| Formula | Space group | Case | Functional | E_vac − E_F [eV] |
|---|---|---|---|---|
| La3SiSn(221) surface | Cmmm, no. 65 | - | r²SCAN | 3.11 |
| ScIr2B2 | I4/mmm | (105) surface | r²SCAN | 3.80 |